First-principles data

## amorphous silicon calcium oxide (Ca/(Si+Ca) = 0.13)
r2SCAN results
remark: a learned potential made the glass
static dielectric constant: 5.00

## amorphous Si-B-Y-O-N (cation ratio Si:B:Y = 50:32:18, N/(N+O) = 0.47)
r2SCAN results
remark: a learned potential made the glass
static dielectric constant: 8.45

## amorphous BMgOx (B:Mg = 70:30)
r2SCAN results
remark: a learned potential made the glass
static dielectric constant: 5.44

## amorphous ZrMgOx (Zr:Mg = 52:48)
r2SCAN results
remark: a learned potential made the glass
static dielectric constant: 19.9

## amorphous As–Se–S (26 at.% As, 43 at.% Se and 31 at.% S)
r2SCAN results
remark: a learned potential made the glass
static dielectric constant: 8.94

## amorphous Zn40Ga30Sn30 oxide
r2SCAN results
remark: a learned potential made the glass
static dielectric constant: 14.0

## amorphous Al-Hf-O-N (cation ratio Al:Hf = 73:27, N/(N+O) = 0.47)
r2SCAN results
remark: a learned potential made the glass
static dielectric constant: 13.7

## amorphous Ta58Al28Bi8Ti6 oxide
r2SCAN results
remark: a learned potential made the glass
static dielectric constant: 17.3

## amorphous B53Si47 oxynitride with 45% N
r2SCAN results
remark: a learned potential made the glass
static dielectric constant: 4.93

## amorphous In-Sn-Ga-O (cation ratio In:Sn:Ga = 59:27:14)
r2SCAN results
remark: a learned potential made the glass
static dielectric constant: 14.9

## amorphous HfSrYOx (Hf:Sr:Y = 55:36:9)
r2SCAN results
remark: a learned potential made the glass
static dielectric constant: 15.3

## amorphous Si–Te (46 at.% Si and 54 at.% Te)
r2SCAN results
remark: a learned potential made the glass
static dielectric constant: 11.6

## amorphous zirconium silicon oxide (Si/(Zr+Si) = 0.49)
r2SCAN results
remark: a learned potential made the glass
static dielectric constant: 11.3

## amorphous GeZrTiBiOx (Ge:Zr:Ti:Bi = 64:21:9:6)
r2SCAN results
remark: a learned potential made the glass
static dielectric constant: 10.2

## amorphous SnZnSiOx (Sn:Zn:Si = 37:33:30)
r2SCAN results
remark: a learned potential made the glass
static dielectric constant: 10.2

## amorphous SnZnHfInOx (Sn:Zn:Hf:In = 58:22:14:6)
r2SCAN results
remark: a learned potential made the glass
static dielectric constant: 14.9

## amorphous Si-Al-O-N (cation ratio Si:Al = 56:44, N/(N+O) = 0.17)
r2SCAN results
remark: a learned potential made the glass
static dielectric constant: 6.17

## amorphous Ta59Y22La19 oxide
r2SCAN results
remark: a learned potential made the glass
static dielectric constant: 20.1

## amorphous Ge–As–Te–Se (30 at.% Ge, 24 at.% As, 15 at.% Te and 31 at.% Se)
r2SCAN results
remark: a learned potential made the glass
static dielectric constant: 16.9

## amorphous TaSrOx (Ta:Sr = 62:38)
r2SCAN results
remark: a learned potential made the glass
static dielectric constant: 16.1

## amorphous SnGaZnOx (Sn:Ga:Zn = 43:37:20)
r2SCAN results
remark: a learned potential made the glass
static dielectric constant: 13.7

## amorphous HfSrTiOx (Hf:Sr:Ti = 67:22:11)
r2SCAN results
remark: a learned potential made the glass
static dielectric constant: 18.3

## amorphous Si-O-N (N/(N+O) = 0.49)
r2SCAN results
remark: a learned potential made the glass
static dielectric constant: 6.10

## amorphous As20Ge17Se57Te6
r2SCAN results
remark: a learned potential made the glass
static dielectric constant: 9.64